Computed values

With transition-state theory with Eckart tunneling on CCSD(T)//ωB97X-D3(BJ), we obtain for the protonolysis reaction MoO(OH)2Cl2(g) + H2O(g) → MoO(OH)3Cl(g) + HCl(g) (remark: the same calculation in ωB97M-V missed its lab check on rates; its basis overbinds saddles with such heavy atoms, so the barrier is probably too low) a log10 k at 100 °C (high-pressure limit, k in cm³ molecule⁻¹ s⁻¹) of -16.0, a log10 k at 200 °C (high-pressure limit, k in cm³ molecule⁻¹ s⁻¹) of -15.5, a log10 k at 300 °C (high-pressure limit, k in cm³ molecule⁻¹ s⁻¹) of -15.1 and a log10 k at 400 °C (high-pressure limit, k in cm³ molecule⁻¹ s⁻¹) of -14.9.

Calculations on the protonolysis reaction W(OH)2Br3(g) + H2O(g) → W(OH)3Br2(g) + HBr(g) with transition-state theory with Eckart tunneling on ωB97M-V//ωB97X-D3(BJ) (remark: this method missed its lab check on rates; strong spin-orbit coupling is left out) yield a log10 k at 100 °C (high-pressure limit, k in cm³ molecule⁻¹ s⁻¹) of -15.6, a log10 k at 200 °C (high-pressure limit, k in cm³ molecule⁻¹ s⁻¹) of -15.2, a log10 k at 300 °C (high-pressure limit, k in cm³ molecule⁻¹ s⁻¹) of -14.9 and a log10 k at 400 °C (high-pressure limit, k in cm³ molecule⁻¹ s⁻¹) of -14.7.

Calculations on the gas-phase ligand exchange HfCl4 + SiF4 → HfCl3F + SiClF3 with transition-state theory with Eckart tunneling on ωB97M-V//ωB97X-D3(BJ) (remark: not checked against measurements; part of the path wasn't followed, so the barrier may be higher) yield a log10 k at 100 °C (high-pressure limit, k in cm³ molecule⁻¹ s⁻¹) of -22.9, a log10 k at 200 °C (high-pressure limit, k in cm³ molecule⁻¹ s⁻¹) of -21.0, a log10 k at 300 °C (high-pressure limit, k in cm³ molecule⁻¹ s⁻¹) of -19.7 and a log10 k at 400 °C (high-pressure limit, k in cm³ molecule⁻¹ s⁻¹) of -18.8.

Calculations on the metathesis reaction SiF2(CH3)2 + Al(CH3)3 → SiF(CH3)3 + Al(CH3)2F in the gas phase with transition-state theory with Eckart tunneling on CCSD(T)//ωB97X-D3(BJ) (remark: not checked against measurements) yield a log10 k at 100 °C (high-pressure limit, k in cm³ molecule⁻¹ s⁻¹) of -24.9, a log10 k at 200 °C (high-pressure limit, k in cm³ molecule⁻¹ s⁻¹) of -22.9, a log10 k at 300 °C (high-pressure limit, k in cm³ molecule⁻¹ s⁻¹) of -21.5 and a log10 k at 400 °C (high-pressure limit, k in cm³ molecule⁻¹ s⁻¹) of -20.6.

Calculations on the gas-phase protonolysis WOF4 + HN(CH3)2 → WO(N(CH3)2)F3 + HF with transition-state theory with Eckart tunneling on PBE0-D3(BJ)//ωB97X-D3(BJ) (remark: the same calculation in ωB97M-V missed its lab check on rates) yield a log10 k at 100 °C (high-pressure limit, k in cm³ molecule⁻¹ s⁻¹) of -17.6, a log10 k at 200 °C (high-pressure limit, k in cm³ molecule⁻¹ s⁻¹) of -16.8, a log10 k at 300 °C (high-pressure limit, k in cm³ molecule⁻¹ s⁻¹) of -16.2 and a log10 k at 400 °C (high-pressure limit, k in cm³ molecule⁻¹ s⁻¹) of -15.8.

With transition-state theory with Eckart tunneling on ωB97M-V//ωB97X-D3(BJ), we obtain for the gas-phase oxidative addition CuCl + GeH4 → CuH(GeH3)Cl (remark: this method missed its lab check on rates; needs a change of spin, so may be far slower; may be far slower at low pressure; a path in another spin may be far faster) a log10 of the high-pressure-limit rate constant (cm³ molecule⁻¹ s⁻¹) for the triplet pathway at 100 °C of -47.1, a log10 of the high-pressure-limit rate constant (cm³ molecule⁻¹ s⁻¹) for the triplet pathway at 200 °C of -39.4, a log10 of the high-pressure-limit rate constant (cm³ molecule⁻¹ s⁻¹) for the triplet pathway at 300 °C of -34.3 and a log10 of the high-pressure-limit rate constant (cm³ molecule⁻¹ s⁻¹) for the triplet pathway at 400 °C of -30.7.

Calculations on the protonolysis reaction SiF(OCH3)3(g) + HF(g) → SiF2(OCH3)2(g) + CH3OH(g) with transition-state theory with Eckart tunneling on PBE0-D3(BJ)//ωB97X-D3(BJ) (remark: the same calculation in ωB97M-V missed its lab check on rates) yield a log10 k at 100 °C (high-pressure limit, k in cm³ molecule⁻¹ s⁻¹) of -20.9, a log10 k at 200 °C (high-pressure limit, k in cm³ molecule⁻¹ s⁻¹) of -19.3, a log10 k at 300 °C (high-pressure limit, k in cm³ molecule⁻¹ s⁻¹) of -18.3 and a log10 k at 400 °C (high-pressure limit, k in cm³ molecule⁻¹ s⁻¹) of -17.5.

Calculations on the protonolysis reaction Al(CH3)3 + (CH3)2NNH2 → Al(CH3N(CH3)NH)(CH3)2 + CH4 in the gas phase with transition-state theory with Eckart tunneling on CCSD(T)//ωB97X-D3(BJ) (remark: the same calculation in ωB97M-V missed its lab check on rates) yield a log10 k at 100 °C (high-pressure limit, k in cm³ molecule⁻¹ s⁻¹) of -17.0, a log10 k at 200 °C (high-pressure limit, k in cm³ molecule⁻¹ s⁻¹) of -16.6, a log10 k at 300 °C (high-pressure limit, k in cm³ molecule⁻¹ s⁻¹) of -16.3 and a log10 k at 400 °C (high-pressure limit, k in cm³ molecule⁻¹ s⁻¹) of -16.1.

With transition-state theory with Eckart tunneling on r2SCAN-D4//ωB97X-D3(BJ) (ωB97X-V for some structures), we obtain for the protonolysis reaction RuH2(PF3)4(g) + HCl(g) → RuHCl(PF3)4(g) + H2(g) (remark: the same calculation in ωB97M-V missed its lab check on rates) a log10 k at 100 °C (high-pressure limit, k in cm³ molecule⁻¹ s⁻¹) of -34.8, a log10 k at 200 °C (high-pressure limit, k in cm³ molecule⁻¹ s⁻¹) of -30.1, a log10 k at 300 °C (high-pressure limit, k in cm³ molecule⁻¹ s⁻¹) of -27.0 and a log10 k at 400 °C (high-pressure limit, k in cm³ molecule⁻¹ s⁻¹) of -24.8.

With transition-state theory with Eckart tunneling on r2SCAN-D4//ωB97X-D3(BJ), we obtain for the gas-phase oxidative addition NbHCp2 + H2O → NbH2Cp2(OH) (remark: the same calculation in ωB97M-V missed its lab check on rates; needs a change of spin, so may be far slower; may be far slower at low pressure) a log10 of the high-pressure rate constant k_∞ (cm³ molecule⁻¹ s⁻¹) on the singlet potential energy surface at T = 100 °C of -15.7, a log10 of the high-pressure rate constant k_∞ (cm³ molecule⁻¹ s⁻¹) on the singlet potential energy surface at T = 200 °C of -15.4, a log10 of the high-pressure rate constant k_∞ (cm³ molecule⁻¹ s⁻¹) on the singlet potential energy surface at T = 300 °C of -15.1 and a log10 of the high-pressure rate constant k_∞ (cm³ molecule⁻¹ s⁻¹) on the singlet potential energy surface at T = 400 °C of -14.9.

With transition-state theory with Eckart tunneling on r2SCAN-D4//ωB97X-D3(BJ), we obtain for the gas-phase ligand exchange Ti(N(CH3)2)2Cl2 + Al(CH3)3 → Ti(N(CH3)2)2(CH3)Cl + Al(CH3)2Cl (remark: not checked against measurements; overstated, as the saddle lies below the reactants) a log10 k at 100 °C (high-pressure limit, k in cm³ molecule⁻¹ s⁻¹) of -14.0, a log10 k at 200 °C (high-pressure limit, k in cm³ molecule⁻¹ s⁻¹) of -14.4, a log10 k at 300 °C (high-pressure limit, k in cm³ molecule⁻¹ s⁻¹) of -14.7 and a log10 k at 400 °C (high-pressure limit, k in cm³ molecule⁻¹ s⁻¹) of -14.8.

Calculations on the metathesis reaction VOCl3 + SiH2Cl2 → VH(O)Cl2 + SiHCl3 in the gas phase with transition-state theory with Eckart tunneling on PBE0-D3(BJ)//ωB97X-D3(BJ) (remark: not checked against measurements) yield a log10 k at 100 °C (high-pressure limit, k in cm³ molecule⁻¹ s⁻¹) of -27.7, a log10 k at 200 °C (high-pressure limit, k in cm³ molecule⁻¹ s⁻¹) of -25.0, a log10 k at 300 °C (high-pressure limit, k in cm³ molecule⁻¹ s⁻¹) of -23.3 and a log10 k at 400 °C (high-pressure limit, k in cm³ molecule⁻¹ s⁻¹) of -22.1.